Q: What does BEEF-vdW, on RPBE's structures give for the (100) surface of LaMgNi4 in F-43m?
A: The adsorption energy of N by BEEF-vdW is -0.37 eV.